{"compound": "TaAu₃", "space_group": "I4/mmm, #139", "method": "r²SCAN", "elastic Debye temperature [K]": 217.6}
{"compound": "NaLiNb₂S₄", "space_group": "P-3m1, #164", "method": "PBEsol", "elastic Debye temperature [K]": 472.3}
{"compound": "B₃AlSb₃As", "space_group": "Pmm2, #25", "method": "r²SCAN", "elastic Debye temperature [K]": 441.6}
{"compound": "InAsS3Se", "space_group": "P1", "system": "on the lattice of InPS3Se", "method": "HSE06", "elastic Debye temperature [K]": 190.7}
{"compound": "CaMg₂BN₃", "space_group": "I4/mmm, #139", "method": "PBEsol", "elastic Debye temperature [K]": 556.7}
{"compound": "Sr₂Cu₂Cr₂TeS₅", "space_group": "Pm, #6", "system": "in the Ba₂Cu₂Cr₂TeS₅ lattice", "method": "PBEsol", "elastic Debye temperature [K]": 285.1}
{"compound": "Rb₄ZrTiAs₄", "space_group": "I222, #23", "system": "in the Rb₄ZrTiSb₄ lattice", "method": "PBEsol", "elastic Debye temperature [K]": 126.5}
{"compound": "lonsdaleite-type Sn", "method": "r²SCAN", "elastic Debye temperature [K]": 215.2, "observed": "Sn (phase not stated): Debye temperature = 195 K (calorimetric, low temperature)"}
{"compound": "MnWB", "space_group": "P4/mbm", "method": "PBEsol", "elastic Debye temperature [K]": 543.0}
{"compound": "CaPd₃Ge", "space_group": "Imma, #74", "system": "in the BaPd₃Ge lattice", "method": "r²SCAN", "elastic Debye temperature [K]": 214.4}
{"compound": "Sr₃PbH₂", "space_group": "Cmcm, #63", "system": "in the Ca₃PbH₂ lattice", "method": "HSE06", "elastic Debye temperature [K]": 246.8}
{"compound": "InAl3AsSb3", "space_group": "Pmm2", "system": "on the lattice of InAl3PSb3", "method": "r²SCAN", "elastic Debye temperature [K]": 283.5}
{"compound": "C₄H₄Br₂HgN₂", "space_group": "C2/c, #15", "method": "rVV10", "elastic Debye temperature [K]": 144.9}
{"compound": "NaHSe", "space_group": "P2₁/m, #11", "method": "BEEF-vdW", "elastic Debye temperature [K]": 209.5}
{"compound": "SrSnTeO₆", "space_group": "P312, #149", "method": "PBEsol", "elastic Debye temperature [K]": 393.6}
{"compound": "MgTi3Ir2NiIn2", "space_group": "Amm2", "method": "r²SCAN", "elastic Debye temperature [K]": 333.4}